DFT results

Compound	Symmetry	Method	Enthalpy of formation [eV atom⁻¹]	expt.
beta-lithium sulphate	-	HSE06 hybrid DFT	-1.99	formation enthalpy -343.33 kcal/mol (β)
AlTi₃N₄	Pm-3m	r2SCAN meta-GGA	-1.70	-
Cd₃ZnO₄	Pmn2₁	HSE06 hybrid DFT	-1.14	-
In₅As₃Se₃	Pmm2	r2SCAN+rVV10	-0.49	-